When the (100) face of SrCaTi2O6 in I-42m, #121 (8.1 Å thin film) is calculated with DFT-PBE, the ionization energy is 6.3 eV. When Ba3SnO5 in I4/mcm, #140 is calculated with MACE-MPA-0+D3(BJ) (machine-learned potential), the formation energy is -2.5 eV/atom.